First-principles data

formula	space group	system	method	remark	result
h-boron nitride	P6<sub>3</sub>/mmc, No. 194	defect pair of substitutional magnesium on the boron site and substitutional silicon on the boron site (Mg<sub>B</sub>–Si<sub>B</sub>), at the measured lattice, charge +1, spin 1/2, about C1 symmetry, nucleus: N with 3 B at 1.44 to 1.45 Å, 2.39 Å from the atom with the most spin	r2SCAN on HSE06 geometries	in a test radical the isotropic part was over 25% off the all-electron value	¹⁴N isotropic hyperfine coupling constant 9.70 MHz; ¹⁴N dipolar HFCC A<sub>dip</sub> (A∥ = A<sub>iso</sub> + 2A_dip) 2.77 MHz
a-InGaO (In:Ga = 1:5)	-	O atom (bonded to 3 Ga at 1.81 to 1.94 Å) (the higher in coupling of 2 such), defect-free, melt-quenched sample 3	r²SCAN	such values missed their lab check; a learned potential made the glass	NQCC C_Q for ¹⁷O 6.38 MHz; asymmetry parameter of the nuclear quadrupole interaction 0.45
α-cristobalite SiO<sub>2</sub>(101) with a single-silanol density of 4.9 nm⁻²	-	band of the Si-O stretch of OH bonded to Si (mixed with the bend of OH bonded to Si; motion of the slab's own bonds; 5 modes per cell) at the reacting site before the step O-H* + InMe3 → O-InMe2* + CH4, in-plane cell area of 1.6 nm²	rev-vdW-DF2	such values missed their lab check in r2SCAN+rVV10	harmonic freq. (intensity-weighted avg.) 894 cm^-1
Ru2Al3	I4/mmm	V migration by the vacancy mechanism, on Al's site, paired with a vacancy of Al	RPBE on r2SCAN geometries	not checked against measurements; activation energies built on it missed their lab check	E<sub>m</sub> in the (001) plane 1.07 eV; upper bound on the barrier to 3D long-range migration, E<sub>m</sub> 3.36 eV; maximum saddle-point energy of the dopant-moving jumps, with the lowest dopant–vacancy pair as zero 1.07 eV
gaseous PtOCl2	-	name: dichlorooxoplatinum	G0W0@ωB97X-D3(BJ)//ωB97X-D3(BJ)	not checked against measurements; a ground state's spin is unsure	electron binding energy of occupied level 1, numbered downward from the highest with degenerate levels taken together 10.5 eV; electron binding energy of occupied level 2, numbered downward from the highest with degenerate levels taken together 10.5 eV; electron binding energy of occupied level 3, numbered downward from the highest with degenerate levels taken together 10.9 eV; electron binding energy of occupied level 4, numbered downward from the highest with degenerate levels taken together 11.7 eV; electron binding energy of occupied level 5, numbered downward from the highest with degenerate levels taken together 11.7 eV; electron binding energy of occupied level 6, numbered downward from the highest with degenerate levels taken together 11.8 eV
Ga on As's site near the interface of Al2O3 on cation-terminated In0.5Ga0.5As(001)	-	2.6 Å into the In0.5Ga0.5As from interface 1, the upper cation-terminated (001) face of In0.5Ga0.5As against Al2O3, at a site bonded to 2 Ga + 2 In	HSE	one site in one model	net magnetic moment (spin only) in charge state -2 0.00 Bohr magnetons; shortest bond length of the Ga atom, to Ga, charge state -2 2.379 angstrom; IAO atomic charge of Ga for the defect in charge state -2 -0.52 e
monoclinic gallium oxide	-	defect pair of substitutional calcium on the gallium site and substitutional indium on the gallium site (Ca<sub>Ga</sub>–In<sub>Ga</sub>), charge +1, spin 1, on the Ga site with 6 O at a mean 2.00 Å and the Ga site with 6 O at a mean 2.00 Å, about C1 symmetry, nucleus: Ga with 4 O at 1.80 to 1.91 Å, 1.91 Å from the atom with the most spin	r2SCAN on HSE06 geometries	-	⁶⁹Ga quadrupolar coupling constant C<sub>Q</sub> 31.1 MHz; Voronoi spin population of the atom -0.006 electrons
Si2N2O	Cmc21	B on Si's site next to N on O's site, charge +1, spin 1/2, about C1 symmetry, nucleus: N with 1 N at 1.53 Å and 3 Si at 1.77 to 1.83 Å, 1.53 Å from the atom with the most spin	r2SCAN on HSE06 geometries	-	e²Qq/h (¹⁴N) 3.77 MHz; Voronoi spin population of the atom 0.052 electrons
pristine (111) facet of Ir	-	ordered monolayer of the phosphonic acid C6H6F9O3P (R-PO(OH)2 → RPO3H* + ½ H2, R = 1H,1H,2H,2H-perfluorohexyl), 3.14 molecules/nm², 2 per cell	rev-vdW-DF2	this kind of calculation missed its lab check; such tilts were far too large	average cant angle of the tails, measured from the surface normal 51 deg
amorphous InGaZnO<sub>4</sub> cooled from the melt at 3 K/ps	-	O atom (bonded to 1 In, 1 Ga and 1 Zn; 2.66 Å from the defect) at an O vacancy with one H 2.4 Å away (charge -1; as H on metal; the missing O was bonded to 2 Ga and 1 Zn; the metals nearest to the vacant site are Zn at 1.4 Å, Ga at 1.4 Å, Ga at 2.0 Å, Zn at 3.4 Å and Zn at 3.7 Å)	LAK on r2SCAN geometries	such values missed their lab check; a learned potential made the glass; it may ionize in a larger cell; metals trap two of the electrons, and in HSE06 such forms are almost never as stable as charge +1	NQCC C_Q for ¹⁷O 5.07 MHz
dissociation of adsorbed HfNCl<sub>3</sub> into adsorbed HfCl<sub>3</sub> and N on Hf/N-terminated HfN(100)	-	-	rev-vdW-DF2	this method puts whole depositions too far uphill	ΔE<sub>rxn</sub> (species adsorbed separately) 2.89 eV
Ni interstitial in a-As<sub>2</sub>Se<sub>3</sub>	-	E<sub>F</sub> at midgap	DD-PBE0 on r2SCAN geometries	the same calculation in r2SCAN missed its lab check; a learned potential made the glass; the guest binds to a flaw of the glass in some cells	stable charge state q 0.00 e
amorphous 1:3:2 indium-gallium-zinc oxide	-	Zn atom (bonded to 4 O; 3.36 Å from the defect) at interstitial H (charge -1; as H on metal; nearest metals Zn at 1.8 Å, In at 2.0 Å, Zn at 2.6 Å, Ga at 2.8 Å and Ga at 2.9 Å)	LAK on r2SCAN geometries	such values missed their lab check; a learned potential made the glass; usually not the lowest form at this charge	C_Q(⁶⁷Zn) 52.0 MHz
the gas-phase dissociative electron attachment e⁻ + SeMe(NHtBu) → SeMe⁻ + NHtBu	-	-	CCSD(T)//ωB97X-D3(BJ)	not checked against measurements	0 K thermochemical threshold energy 0.61 eV
a-GaZnO (Ga:Zn = 5:1)	-	O atom (bonded to 1 Ga and 2 Zn at 1.83 to 1.94 Å), defect-free, melt-quenched sample 5	HSE06 on r2SCAN geometries	such values missed their lab check; a learned potential made the glass	NQCC C_Q for ¹⁷O 4.71 MHz
SnF<sub>4</sub>⁻ formation from gaseous SnF<sub>4</sub>(CO) by electron-induced dipolar dissociation with loss of CO⁺	-	-	CCSD(T)//ωB97X-D3(BJ)	not checked against measurements	0 K thermochemical threshold energy 11.90 eV
trigonal Pd<sub>2</sub>Al<sub>3</sub>	P-3m1, No. 164	free-standing [10-10] nanowire (d = 1.03 nm), 38 atoms per unit cell, composition Al<sub>22</sub>Pd<sub>16</sub>	RPBE on rescaled r2SCAN geometries	not checked against measurements	excess energy with respect to bulk at 0 K with metallic palladium as the reference for surplus atoms 0.511 eV per atom; excess energy per unit nominal surface area at 0 K with metallic palladium as the reference for surplus atoms 1.28 J m⁻²
bare Cu(110)	-	ordered monolayer of the thiol C8H18S (R-SH → RS* + ½ H2, R = octyl), 3.72 molecules per nm², 1 per cell	optB88-vdW on rev-vdW-DF2 geometries	not checked against measurements; without the metal adatoms that real thiolates bind; a thicker slab binds a little more weakly	grafting energy per molecule from the vapour onto the ungrafted surface (favourable when negative) -2.30 eV
bixbyite indium oxide	Ia-3, No. 206	substitutional cobalt on the indium site (Co<sub>In</sub>), charge -1, spin 3/2, on the In site with 6 O at a mean 2.19 Å, about C2 symmetry, nucleus: O with 1 Co at 2.09 Å and 3 In at 2.16 to 2.19 Å, 2.09 Å from the atom with the most spin, mean of 2 alike	r2SCAN on HSE06 geometries	in a test radical the isotropic part was over 25% off the all-electron value	isotropic hyperfine interaction with the oxygen-17 nucleus -14.8 MHz; A<sub>dip</sub>(¹⁷O) (A∥ = A<sub>iso</sub> + 2A_dip) -2.31 MHz
β-phase Si<sub>3</sub>N<sub>4</sub> (0001) surface with areal densities of 6.0 NH<sub>2</sub>/nm² and 6.0 NH/nm²	-	band of the bend of NH bonded to two Si (the 3rd highest in wavenumber of 3 such; one mode per cell) at the reacting site after the step N-H* + HfBr4 → N-HfBr3* + HBr, in-plane cell area of 1.5 nm²	rev-vdW-DF2	not checked against measurements; the product may have lower forms	IR intensity per cell with the field normal to the surface 2.6 km/mol
the reaction SiOCH3* → CH3O* + Si* on Si-terminated ZrSi2(021) (axes c < a < b)	-	-	rev-vdW-DF2	this method missed its lab check	E<sub>a</sub> from the adsorbed reactant 1.05 eV
perovskite KTaO3 with 2 Na for K in 8 formula units	-	one quasi-random cell, stress-free, space group P4/mmm, pseudocubic axes a ≤ b ≤ c, single domain at 0 K and fixed strain	LDA	the same calculation in r2SCAN+rVV10 missed its lab check; the soft mode is very sensitive to the pseudopotentials	effective dielectric constant along the c axis over a ±1 MV/cm field range 159; P<sub>c</sub>(E<sub>c</sub> = 1 MV/cm) − P<sub>c</sub>(0) for a field along c 14.00 μC/cm²; charged energy density for a c-axis field of 1 MV/cm 5.10 J/cm³
hydroxylated anatase TiO<sub>2</sub> (001) facet with 4.7 singly coordinated OH groups per nm²	-	I atom (in I3Ti; bonded to Ti; accepting an H bond from O; one of 3 alike) of the adsorbed product of the step O-H* + TiI4 → O-TiI3* + HI, coverage 0.78 × 10¹⁴ cm⁻²	HSE06 ΔSCF on r2SCAN+rVV10 geometries	its lab check passed, but had no case like this; the real surface's full reconstruction is left out; the product may have lower forms	I 3d5/2 core ionization energy (relative to the vacuum level of the surface with no adsorbate, calibrated using one experimental peak) 624.44 eV
bare Nb(110)	-	ordered monolayer of the phosphonic acid C12H27O3P (R-PO(OH)2 → RPO3H* + ½ H2, R = dodecyl)	BEEF-vdW on rev-vdW-DF2 geometries	not checked against measurements; a small difference, which magnifies errors	ΔE<sub>rxn</sub> per additional molecule for a coverage change from 3.72 to 4.34 nm⁻² (exothermic if negative) -3.2 eV; ΔE<sub>rxn</sub> per additional molecule for a coverage change from 4.34 to 5.21 nm⁻² (exothermic if negative) -1.9 eV
corundum (alumina)	-	substitutional chromium on the aluminum site (Cr<sub>Al</sub>), charge -1, spin 2, about C1 symmetry, nucleus: Cr with 6 O at 1.97 to 2.20 Å, part of the defect and with the most spin	HSE	transition-metal guests' couplings missed their lab check; the orbital term is left out, and may be large	⁵³Cr A-tensor principal component of smallest magnitude 22.4 MHz; intermediate-magnitude principal HFCC A<sub>ii</sub>(⁵³Cr) 27.4 MHz; ⁵³Cr A-tensor principal component of largest magnitude 45.9 MHz; core-polarization contribution to the ⁵³Cr isotropic hyperfine constant 51.5 MHz
H<sub>2</sub>O<sub>2</sub>/HF-mediated oxidation of the Ge-Ge bond of Ge(OH)<sub>3</sub>-GeH<sub>3</sub> (cluster model for Ge) in water	-	3 more explicit waters, c(etchant) = 1 mol/L, etchant preassembled, oxidation in multiple steps	ωB97M-V/C-PCM//B3LYP-D4	this method missed its lab check; the change with temperature is unreliable; B3LYP-D4 and ωB97M-V disagree, so the saddle may be misplaced; ωB97M-V's barriers for Ge and SiGe are far above those from measured etch rates	log10(k<sub>Eyring</sub>/s⁻¹) per bond at 80 °C with 1 mol/L pre-associated etchant -5.5
hydroxylated wz-ZnO(0001) (5.6 μ-OH nm⁻²)	-	surface Zn atom (bonded to 3 O, and to N of the adsorbate; 1.2 Å below the adsorbate-free surface's top heavy atom) beside intact adsorbed SiMe3(NMe2), coverage 0.92 × 10¹⁴ cm⁻²	HSE06 ΔSCF on r2SCAN+rVV10 geometries	its lab check passed, but had no case like this; the slab has an unscreened polarization field; the slab's own field lowers the top's lines by roughly 0.2 eV against the substrate's; its calibration, in a metal, may not carry over; a bond of the surface opens	Zn 2p3/2 core ionization energy (relative to the vacuum level of the surface with no adsorbate, calibrated using one experimental peak) 1024.88 eV
AlAs (aluminum arsenide)	-	substitutional germanium on the arsenic site (Ge<sub>As</sub>), charge state +1, 2 unpaired electrons, free-carrier scattering neglected, defect concentration 1 × 10²⁰ cm⁻³	HSE06 (partly with r2SCAN force constants) + T-matrix and Boltzmann transport	the same calculation in r2SCAN missed its lab check on dopants that give free carriers; leaves out scattering by the defect's spin or reorientation; rough, as its electronic state depends on the k-points	lattice thermal conductivity at 300 K with defect scattering from the mass difference only 99.8 W/(m·K)
cubic C (carbon)	Fd-3m, No. 227	substitutional rhodium impurity (Rh<sub>C</sub>), spin magnetic moments of 1 and 0 μB in charge states 0 and -1, respectively	HSE	the spin is unsure; such energies were too low in their lab check	vertical emission energy for radiative electron capture at charge state 0 0.84 eV; vertical photoionisation energy for electron release from charge state -1 1.43 eV; E<sub>em</sub>^vert (h⁺ capture, initial q = -1) 3.86 eV; vertical valence-band-to-defect transition energy, initial charge 0 4.46 eV
the reaction CH2* → CH* + H* on Co/Si-terminated CoSi2(110)	-	-	r2SCAN+rVV10//rev-vdW-DF2	not checked against measurements	ΔE<sub>rxn</sub> (species adsorbed separately) 0.22 eV
gas-phase proton-transfer reaction RuOF<sub>4</sub> + HI → RuOF<sub>3</sub>I + HF	-	-	ωB97M-V//ωB97X-D3(BJ)	this method missed its lab check on activation energies; part of the path wasn't followed, so the barrier may be higher	Δ‡H at 298 K (singlet PES, referenced to separated reactants) 48.4 kJ/mol
Ru(tmm)(CO)3 adsorbed on Al-terminated RuAl(100) precovered with 16.1 H per nm²	-	1.61 nm² cell, tmm: trimethylenemethane	rev-vdW-DF2	this method missed its lab check on clean surfaces	adsorption energy (negative values indicate binding) -2.21 eV; adsorption energy relative to that on the clean surface (positive = destabilized) -0.68 eV